Compound, Case, Functional, Remark, Result
hydrogen-passivated Ge(100)-2×1 surface with one hydrogen atom on each dimer atom, "etch step (*Ge)2(*GeH)Ge(NH2) + HCl(g) → (*Ge)2GeCl(NH2) + *GeH2 (HCl breaking the Ge-Ge dimer bond), supercell cross-section 1.28 nm²", transition-state theory on HSE06-D3(BJ)//r²SCAN+rVV10, r2SCAN+rVV10 missed its lab check on barriers; a higher saddle may lie on the way; a proton is already shared or passed in the adsorbed state, "log10 of the rate constant of crossing the barrier in s⁻¹ (from the adsorbed state, 25 °C) -16.0; log10 of the rate constant of crossing the barrier in s⁻¹ (from the adsorbed state, 250 °C) -3.4; log10 of the rate constant of crossing the barrier in s⁻¹ (from the adsorbed state, 600 °C) 3.5"
"silanol-terminated SiO2(101) in the α-cristobalite structure, αOH = 4.9 OH/nm² (single silanols only)", "reaction O-H* + BCl3 → O-BCl2* + HCl (first ligand exchange), periodic surface cell, 1.63 nm²", transition-state theory on rev-vdW-DF2//r²SCAN+rVV10, r2SCAN+rVV10 missed its lab check on barriers; a lower path may exist; other bonds change too, "log10 of the rate constant of crossing the barrier in s⁻¹ (from the adsorbed state, 100 °C) 7.7; log10 of the rate constant of crossing the barrier in s⁻¹ (from the adsorbed state, 200 °C) 8.7"
"bare Si(001)-(2×1) surface, biaxial strain +1.5%", "reaction SiH2Cl2(g) → SiHCl2* + H* (dissociative adsorption) at the two atoms of one dimer (bare Si and bare Si), periodic surface cell, 2.44 nm²", transition-state theory on rev-vdW-DF2//r²SCAN+rVV10, r2SCAN+rVV10 missed its lab check on barriers, "log10 of the rate constant of crossing the barrier in s⁻¹ (from the adsorbed state, 800 °C) 10.4; log10 of the rate constant of crossing the barrier in s⁻¹ (from the adsorbed state, 1000 °C) 10.6"
YF3(010) slab, "ligand transfer F* + Sn(acac)2 → acac* + SnF(acac), which hands acac to a top Y atom (originally bonded to 8 F), 1.66 nm^2 surface supercell", transition-state theory on HSE06-D3(BJ)//r²SCAN+rVV10, r2SCAN+rVV10 missed its lab check on barriers; a lower path may exist; the products lie above the transition state, "log10 of the rate constant of crossing the barrier in s⁻¹ (from an intermediate, 150 °C) 7.5; log10 of the rate constant of crossing the barrier in s⁻¹ (from an intermediate, 250 °C) 8.4; log10 of the rate constant of crossing the barrier in s⁻¹ (from an intermediate, 350 °C) 9.1"
"hydroxylated monoclinic ZrO2(-111) with 2.3 singly coordinated (terminal) OH, 2.3 bridging OH and 2.3 H2O per nm²", "reaction O-H* + Ti(OiPr)4 → O-Ti(OiPr)3* + iPrOH (first ligand exchange), periodic surface cell, 1.33 nm²", transition-state theory on ωB97M-V//r²SCAN+rVV10, r2SCAN+rVV10 missed its lab check on barriers; the products lie above the transition state, "log10 of the rate constant of crossing the barrier in s⁻¹ (from the adsorbed state, 100 °C) 1.9; log10 of the rate constant of crossing the barrier in s⁻¹ (from the adsorbed state, 200 °C) 4.3; log10 of the rate constant of crossing the barrier in s⁻¹ (from the adsorbed state, 300 °C) 5.8; log10 of the rate constant of crossing the barrier in s⁻¹ (from the adsorbed state, 400 °C) 6.8"
β-Si3N4(0001) with 6.0 NH2 and 6.0 NH per nm², "reaction N-Ti(NH2)(NMe2)2* + NH3 → N-Ti(NH2)2(NMe2)* + HNMe2 (co-reactant's ligand exchange; following N-H* + Ti(NMe2)4 → N-Ti(NMe2)3* + HNMe2 and then N-Ti(NMe2)3* + NH3 → N-Ti(NH2)(NMe2)2* + HNMe2; the grafted Ti is bonded to one NH of the surface), 1.50 nm² cell", transition-state theory on HSE06-D3(BJ)//r²SCAN+rVV10 with a CCSD(T) cluster correction, r2SCAN+rVV10 missed its lab check on barriers, "log10 of the rate constant of crossing the barrier in s⁻¹ (from the adsorbed state, 300 °C) 3.7; log10 of the rate constant of crossing the barrier in s⁻¹ (from the adsorbed state, 400 °C) 5.0"
uncovered Al(111) surface, "reaction SiH4 → SiH3* + H* (dissociative adsorption), periodic surface cell, 1.10 nm²", transition-state theory on rev-vdW-DF2//r²SCAN+rVV10, r2SCAN+rVV10 missed its lab check on barriers; a barrierless path may exist; a higher saddle may lie on the way, "log10 of the rate constant of crossing the barrier in s⁻¹ (from the adsorbed state, 300 °C) 5.3; log10 of the rate constant of crossing the barrier in s⁻¹ (from the adsorbed state, 400 °C) 6.1"
RuAl(110) with a terrace F coverage of 1.0 nm⁻², "etch step *RuF3 + *F → RuF4(g) (the Ru is an adatom, and takes F from the terrace), 1.00 nm^2 surface supercell", transition-state theory on RPBE//r²SCAN+rVV10, not checked against measurements; a higher saddle may lie on the way; its electronic state is in doubt; r2SCAN+rVV10's magnetism here may be an artefact; the products lie above the transition state, log10 of the rate constant of crossing the barrier in s⁻¹ (25 °C) -4.4; log10 of the rate constant of crossing the barrier in s⁻¹ (250 °C) 3.1; log10 of the rate constant of crossing the barrier in s⁻¹ (600 °C) 7.0
"bare GaAs film surface, (110) orientation", "reaction AlMe3 → AlMe2* + Me* (dissociative adsorption), periodic surface cell, 1.35 nm²", transition-state theory on HSE06-D3(BJ)//r²SCAN+rVV10, r2SCAN+rVV10 missed its lab check on barriers, "log10 of the rate constant of crossing the barrier in s⁻¹ (from the adsorbed state, 100 °C) 9.4; log10 of the rate constant of crossing the barrier in s⁻¹ (from the adsorbed state, 200 °C) 10.1; log10 of the rate constant of crossing the barrier in s⁻¹ (from the adsorbed state, 300 °C) 10.6; log10 of the rate constant of crossing the barrier in s⁻¹ (from the adsorbed state, 400 °C) 10.9"
BaF2(111) slab, "ligand transfer F* + AlCl(CH3)2 → CH3* + AlFCl(CH3), which hands CH3 to a top Ba atom (originally bonded to 7 F), 1.48 nm^2 surface supercell", transition-state theory on HSE06-D3(BJ)//r²SCAN+rVV10, r2SCAN+rVV10 missed its lab check on barriers; a higher saddle may lie on the way; a lower path may exist; the products lie above the transition state, "log10 of the rate constant of crossing the barrier in s⁻¹ (from the adsorbed state, 150 °C) -20.5; log10 of the rate constant of crossing the barrier in s⁻¹ (from the adsorbed state, 250 °C) -14.1; log10 of the rate constant of crossing the barrier in s⁻¹ (from the adsorbed state, 350 °C) -9.7"
clean GaN(10-10), "reaction B(C2H5)3(g) → B(C2H5)2* + C2H5* (dissociative adsorption; B(C2H5)2 goes to the N atom and C2H5 to the Ga atom) at two top atoms that face each other across a trough (bare Ga and bare N), 1.32 nm² cell", transition-state theory on ωB97M-V//r²SCAN+rVV10, r2SCAN+rVV10 missed its lab check on barriers, "log10 of the rate constant of crossing the barrier in s⁻¹ (from the adsorbed state, 700 °C) 10.6; log10 of the rate constant of crossing the barrier in s⁻¹ (from the adsorbed state, 900 °C) 11.1; log10 of the rate constant of crossing the barrier in s⁻¹ (from the adsorbed state, 1100 °C) 11.4"
unpassivated surface of amorphous Al2O3, "etch step *AlF + HF(g) → *AlF-F + H (on 1 O) (HF splitting its H-F bond; once the site has reacted with 1 HF), at a site with one Al that starts bonded to F at 1.66, O at 1.71, O at 1.79 and O at 1.83 Å, 1.11 nm² cell", transition-state theory on HSE06-D3(BJ)//r²SCAN+rVV10, not checked against measurements; one patch of a glass that a learned potential made, "log10 of the rate constant of crossing the barrier in s⁻¹ (from the adsorbed state, 25 °C) 8.8; log10 of the rate constant of crossing the barrier in s⁻¹ (from the adsorbed state, 250 °C) 10.5; log10 of the rate constant of crossing the barrier in s⁻¹ (from the adsorbed state, 600 °C) 11.4"
"Si0.5Ge0.5(100)-(2×1), with one F on each dimer atom", "etch step (*Si)2(*SiF)GeF + HF(g) → (*Si)2GeF2 + *SiHF (HF breaking the Ge-Si dimer bond), at a site where one Ge atom starts bonded to F at 1.74, Si at 2.40, Si at 2.41, Si at 2.46 Å, 1.22 nm² cell", transition-state theory on HSE06-D3(BJ)//r²SCAN+rVV10, r2SCAN+rVV10 missed its lab check on barriers; one random arrangement of the alloy, "log10 of the rate constant of crossing the barrier in s⁻¹ (from the adsorbed state, 25 °C) -15.1; log10 of the rate constant of crossing the barrier in s⁻¹ (from the adsorbed state, 250 °C) -3.1; log10 of the rate constant of crossing the barrier in s⁻¹ (from the adsorbed state, 600 °C) 3.3"
bare monoclinic-phase HfO2(-111), "reaction MgCp2 → Mg(C5H5)* + C5H5* (dissociative adsorption), slab area 1.31 nm² per cell", transition-state theory on HSE06-D3(BJ)//r²SCAN+rVV10, r2SCAN+rVV10 missed its lab check on barriers; a lower path may exist, "log10 of the rate constant of crossing the barrier in s⁻¹ (from the adsorbed state, 100 °C) 9.1; log10 of the rate constant of crossing the barrier in s⁻¹ (from the adsorbed state, 200 °C) 9.9; log10 of the rate constant of crossing the barrier in s⁻¹ (from the adsorbed state, 300 °C) 10.3; log10 of the rate constant of crossing the barrier in s⁻¹ (from the adsorbed state, 400 °C) 10.7"
otherwise H-covered diamond(110), "reaction NH2* → NH* + H* (decomposition of an adsorbed fragment; the group's H moves to a surface C atom that is bonded to its site) at two bonded surface atoms (C-NH2 and bare C), 1.07 nm² cell", transition-state theory on r²SCAN+rVV10, this method missed its lab check on barriers, log10 of the rate constant of crossing the barrier in s⁻¹ (700 °C) 4.8; log10 of the rate constant of crossing the barrier in s⁻¹ (900 °C) 6.2; log10 of the rate constant of crossing the barrier in s⁻¹ (1100 °C) 7.2
uncovered Rh(111) surface, "reaction SiCl4 → SiCl3* + Cl* (dissociative adsorption), periodic surface cell, 0.99 nm²", transition-state theory on rev-vdW-DF2//r²SCAN+rVV10, r2SCAN+rVV10 missed its lab check on barriers; its electronic state is in doubt; r2SCAN+rVV10's magnetism here may be an artefact, "log10 of the rate constant of crossing the barrier in s⁻¹ (from the adsorbed state, 300 °C) 9.7; log10 of the rate constant of crossing the barrier in s⁻¹ (from the adsorbed state, 400 °C) 10.1"
otherwise clean InP(111)A-2×2, "reaction C2H5* + H* → C2H6(g) (recombinative desorption) at two bonded surface atoms (In-C2H5 and P-H), periodic surface cell, 1.80 nm²", transition-state theory on RPBE//r²SCAN+rVV10, r2SCAN+rVV10 missed its lab check on barriers; a higher saddle may lie on the way, log10 of the rate constant of crossing the barrier in s⁻¹ (400 °C) 1.0; log10 of the rate constant of crossing the barrier in s⁻¹ (550 °C) 3.2; log10 of the rate constant of crossing the barrier in s⁻¹ (700 °C) 4.7
OH-terminated anatase TiO2(001) with 4.7 terminal OH groups per nm², "reaction O-H* + AlMe2(OiPr) → O-AlMe(OiPr)* + CH4 (first ligand exchange), periodic surface cell, 1.28 nm²", transition-state theory on ωB97M-V//r²SCAN+rVV10, r2SCAN+rVV10 missed its lab check on barriers; a barrierless path may exist, "log10 of the rate constant of crossing the barrier in s⁻¹ (from the adsorbed state, 100 °C) 1.5; log10 of the rate constant of crossing the barrier in s⁻¹ (from the adsorbed state, 200 °C) 3.9; log10 of the rate constant of crossing the barrier in s⁻¹ (from the adsorbed state, 300 °C) 5.4; log10 of the rate constant of crossing the barrier in s⁻¹ (from the adsorbed state, 400 °C) 6.4"
Ti(0001) with 0.8×10¹⁴ I/cm² on its terrace, "etch step *Ti + *I → TiI(g) (the Ti is an adatom, and takes I from the terrace), 1.19 nm^2 surface supercell", transition-state theory on r²SCAN+rVV10, not checked against measurements; r2SCAN+rVV10's magnetism here may be an artefact; the products lie above the transition state, log10 of the rate constant of crossing the barrier in s⁻¹ (25 °C) 10.8; log10 of the rate constant of crossing the barrier in s⁻¹ (250 °C) 11.4; log10 of the rate constant of crossing the barrier in s⁻¹ (600 °C) 11.7
glassy HfF4, "ligand transfer F* + SiCl(CH3)3 → Cl* + SiF(CH3)3, which hands Cl to a top Hf atom (originally bonded to 6 F), 1.39 nm^2 surface supercell", transition-state theory on HSE06-D3(BJ)//r²SCAN+rVV10, r2SCAN+rVV10 missed its lab check on barriers; one site of one small amorphous model, "log10 of the rate constant of crossing the barrier in s⁻¹ (from the adsorbed state, 150 °C) 5.0; log10 of the rate constant of crossing the barrier in s⁻¹ (from the adsorbed state, 250 °C) 6.5; log10 of the rate constant of crossing the barrier in s⁻¹ (from the adsorbed state, 350 °C) 7.5"
hydroxylated beta-Ga2O3 (010) surface with 5.8 terminal and 5.8 bridging OH groups per square nanometre, "reaction O-H* + O-ZnEt* → (O)2Zn* + C2H6 (later ligand exchange; following O-H* + ZnEt2 → O-ZnEt* + C2H6; the grafted Zn is bonded to one O and two OH of the surface), periodic surface cell, 1.37 nm²", transition-state theory on HSE06-D3(BJ)//r²SCAN+rVV10, r2SCAN+rVV10 missed its lab check on barriers; a higher saddle may lie on the way, log10 of the rate constant of crossing the barrier in s⁻¹ (100 °C) -3.9; log10 of the rate constant of crossing the barrier in s⁻¹ (200 °C) -0.4; log10 of the rate constant of crossing the barrier in s⁻¹ (300 °C) 1.8; log10 of the rate constant of crossing the barrier in s⁻¹ (400 °C) 3.4
uncovered Co(0001) surface, "reaction F* + SiMe3* → SiMe3F (ligand's removal by a reducing agent's fragment; following SiMe3F → SiMe3* + F*; the grafted Si is bonded to three Co of the surface), periodic surface cell, 0.84 nm²", transition-state theory on r²SCAN+rVV10, not checked against measurements; a lower path may exist, log10 of the rate constant of crossing the barrier in s⁻¹ (100 °C) -0.2; log10 of the rate constant of crossing the barrier in s⁻¹ (200 °C) 2.6; log10 of the rate constant of crossing the barrier in s⁻¹ (300 °C) 4.4; log10 of the rate constant of crossing the barrier in s⁻¹ (400 °C) 5.6
"hydroxylated rutile SnO2(110) (4.7 terminal OH nm⁻², 4.7 bridging OH nm⁻²)", "reaction O-H* + Sn(dmamp)2 → O-Sn(dmamp)* + Hdmamp (first ligand exchange; dmamp = 1-dimethylamino-2-methyl-2-propoxo), periodic surface cell, 1.29 nm²", transition-state theory on HSE06-D3(BJ)//r²SCAN+rVV10, r2SCAN+rVV10 missed its lab check on barriers; a lower path may exist; crowded by its periodic images; its electronic state is in doubt; sensitive to the slab's thickness, "log10 of the rate constant of crossing the barrier in s⁻¹ (from the adsorbed state, 100 °C) 5.2; log10 of the rate constant of crossing the barrier in s⁻¹ (from the adsorbed state, 200 °C) 6.8; log10 of the rate constant of crossing the barrier in s⁻¹ (from the adsorbed state, 300 °C) 7.9; log10 of the rate constant of crossing the barrier in s⁻¹ (from the adsorbed state, 400 °C) 8.7"
otherwise clean GaSb(110), "reaction Cl* + H* → HCl(g) (recombinative desorption) at two top atoms that face each other across a trough (Ga-Cl and Sb-H), 1.58 nm² cell", transition-state theory on RPBE//r²SCAN+rVV10, r2SCAN+rVV10 missed its lab check on barriers, log10 of the rate constant of crossing the barrier in s⁻¹ (400 °C) 9.5; log10 of the rate constant of crossing the barrier in s⁻¹ (550 °C) 10.1; log10 of the rate constant of crossing the barrier in s⁻¹ (700 °C) 10.5
"monolayer MoS2, with one top S in 16 missing", "reaction ZnEt2 → ZnEt* + Et* (dissociative adsorption), 1.40 nm² cell", transition-state theory on r²SCAN+rVV10, this method missed its lab check on barriers, "log10 of the rate constant of crossing the barrier in s⁻¹ (from the adsorbed state, 100 °C) -1.6; log10 of the rate constant of crossing the barrier in s⁻¹ (from the adsorbed state, 200 °C) 1.5; log10 of the rate constant of crossing the barrier in s⁻¹ (from the adsorbed state, 300 °C) 3.5; log10 of the rate constant of crossing the barrier in s⁻¹ (from the adsorbed state, 400 °C) 4.9"